DFT results

[MACE-MPA-0 (machine-learned potential)] Ag4LaMg8 [I4/mmm, #139]: energy of formation = -0.20 eV per atom
[SG4] Au2CuSn3 [Cmcm, #63] (remark: doubtful: it includes the strain energy of another functional's geometry): energy of formation = -0.17 eV per atom
[r2SCAN+SOC] Hf3ZrC2N2 [R3m] (remark: doubtful: it includes the strain energy of another functional's geometry): energy of formation = -1.58 eV per atom
[optB88-vdW] AuLa2MnN [P4/mmm, #123] (remark: doubtful: it includes the strain energy of another functional's geometry): energy of formation = -0.86 eV per atom
[r2SCAN meta-GGA] AgBr5ClKRe [P1, #1]: energy of formation = -0.94 eV per atom
[optPBE-vdW] Cu2Ni2PdSc [Imm2, #44]: energy of formation = -0.39 eV per atom
[HSE06 hybrid DFT] Na2LaSbTe2S2 [P2/m]: energy of formation = -1.18 eV per atom
[N12] MgPtSc [P-62m, #189] (remark: doubtful: it includes the strain energy of another functional's geometry): energy of formation = -0.74 eV per atom
[SG4] Hf2Te3 [P21/m] (remark: doubtful: it includes the strain energy of another functional's geometry): energy of formation = -0.77 eV per atom
[DFT (PBEsol)] AgMg5Sn4 [P4/mmm, #123]: energy of formation = -0.17 eV per atom
[rVV10] Mn2S6Sn [C2/m, #12]: energy of formation = -0.61 eV per atom
[DFT (PBEsol)] Al3In2P3S3 [Pmm2, #25]: energy of formation = -0.58 eV per atom
[HSE06 hybrid DFT] Cl4ORuTl [C2/m, #12], nanosheet, 1L (remark: doubtful: it includes the strain energy of another functional's geometry): energy of formation = -0.71 eV per atom
[r2SCAN+D3(BJ)+SOC] TiHfTaSe6 [Cm], sheet, 1 layer (remark: doubtful: it includes the strain energy of another functional's geometry): energy of formation = -1.14 eV per atom
[HSE06 hybrid DFT] monoclinic copper germanium sulfide: energy of formation = -0.43 eV per atom [measured: formation enthalpy -213.7 kJ/mol (298 K, EMF)]
[DFT (PBEsol)] BiGaO3 [R-3, #148] (remark: doubtful: it relaxed to a cell whose proportions differ from the given one's by over 8%): energy of formation = -1.53 eV per atom